PBE0@PBE predicts that a sheet of ZnSn5O6 (remark: doubtful) has an ionization energy of 6.15 eV. PBEsol gives a two-dimensional crystal of tungsten sulfide selenide (remark: doubtful) an ionization energy of 5.30 eV. r2SCAN predicts that a two-dimensional crystal of Bi3SbTe6 (+0.8% biaxial strain in its plane) has an ionization energy of 5.50 eV. PBE gives a two-dimensional crystal of indium(II) telluride an ionization energy of 5.46 eV. HSE06@PBE gives a sheet of Tl2O (+3% biaxial strain in its plane) an ionization energy of 5.29 eV. r2SCAN predicts that a two-dimensional crystal of bismuth iodide has an ionization energy of 6.81 eV. HSE06@PBE predicts that a sheet of BN has an ionization energy of 6.62 eV. HSE06 gives a two-dimensional crystal of indium(II) selenide (+2% uniaxial strain along a shortest lattice vector) an ionization energy of 5.79 eV.